ordered V8Al0.5In0.5 in #12 by DFT (r2SCAN) → volume 14 Å³ per atom
Au2AgZn in #166 by DFT (r2SCAN) → volume 17 Å³ per atom
ordered Ga0.5Al0.5P0.25Sb0.5As0.25 in #25 by DFT (r2SCAN) → volume 25 Å³ per atom
K2NaCdF6 in I4/m by PET-MAD-S 1.6 (machine-learned potential) → volume 15 Å³ per atom